- VCoNiRh (space group Pmmm): r2SCAN V 3d PDOS at EF (states/eV/V atom) 0.62, Co 3d PDOS at EF (states/eV/Co atom) 0.54, Ni 3d PDOS at EF (states/eV/Ni atom) 0.25, Rh 4d PDOS at EF (states/eV/Rh atom) 0.25